{"formula": "Pr₂Ta₃O₈Se₂", "sg": "Pnnm", "xc": "HSE", "remark": "4f levels left out", "calculated band gap [eV]": 2.00}
{"formula": "Fe₂CoNi₉", "sg": "P4/mmm", "xc": "r²SCAN", "calculated band gap [eV]": 0.00}